| formula | symmetry | system | theory | remark | result | expt. |
|---|---|---|---|---|---|---|
| 2H-WTe$_2$ | - | two-dimensional structure, 1-layer | DFT-LDA | - | EA 3.79 eV | - |
| TiSn$_3$S$_4$Te$_2$Se$_2$ | Cm | - | DFT (r2SCAN) | - | density of states N(E) averaged over approximately E$_F$ ± 0.4 eV 0.241 states/eV per atom | - |
| Ti$_4$Ni$_4$PtGeSi$_2$ | Pm | - | PET-OMat-S (machine-learned potential) | - | formation energy from the elements -0.70 eV atom⁻¹ | - |
| Si$_3$GeSn$_2$(11$\bar{2}$0) | P3m1 | hydrogen-terminated film, 6.3 Å thick | DFT (PBE) | - | surface energy referenced to the bulk and molecular H$_2$ 0.207 J/m^2 | - |
| TaNbCTe(100) | Imm2 | 4.8 Å slab | DFT (PBE) | - | E$_{surf}$ 1.06 J/m^2 | - |
| Cu$_6$SeS$_5$ | P3m1 | V$_{Cu}$[0] defect (site 6 of 6), 36-atom supercell, referenced to the pure elements | PW91 | doubtful: it includes the strain energy of another functional's geometry | formation enthalpy 0.85 eV | - |
| LaCoCuSi$_2$ (lanthanum cobalt copper silicide) | I$\bar{4}$m2 | Zn$_{Co}$ defect, 1 out of 5 | DFT (PBEsol) | - | ΔE$_{sub}$ -0.07 eV | - |
| Al$_4$BAs$_4$Sb | P1 | Ge$_{Al}$ defect (site 1 of 4), 1 out of 12 | DFT (PBEsol) | - | ΔE$_{sub}$ 1.07 eV | - |
| W$_6$C$_5$ (tungsten carbide) | C2/m | - | MACE-MPA-0 (machine-learned potential) | - | bulk modulus B$_0$ 185 GPa | - |
| zinc-blende AlP | F$\bar{4}$3m | - | r²SCAN0 | - | computed VBM–CBM gap 3.17 eV | band gap = 2.5 eV (sphalerite, 298 K) |
| SnP | I4mm | (100) surface, 5.7 Å film | DFT (PBEsol) | - | work function Φ 4.82 eV | - |
| WGe$_2$ (tungsten germanide) | I4/mmm | (110)-oriented surface, 11.7 Å slab | DFT (PBE) | - | computed VBM–CBM gap 0.00 eV | - |
| BiSbSeTe$_2$ | - | two-dimensional structure | DFT (PBE) | doubtful | EA 4.84 eV | - |
| Ga3P2As | P3m1 | (11-20) surface, 7.8 Å film | DFT (PBEsol) | - | EA 4.17 eV | - |
| ordered Hg$_{0.5}$Mg$_{0.5}$S | - | slab cut parallel to the (110) plane, around 11 Å thick, {100} surface in the parent cubic setting, substitutional Be on the outermost Hg sites | DFT (PBEsol) | - | average nearest-neighbor distance 2.427 Å; thickness d from the bottommost to the topmost atom 8.264 Å; minimum distance d$_{min}$ from a substitution site to any atom in the rest of the slab 2.052 Å | - |
| YSc$_2$AlN$_4$ (yttrium scandium aluminum nitride) | I4/mmm | - | PET-OMAD-S (machine-learned potential) | - | V/N 11.4 Å³/atom | - |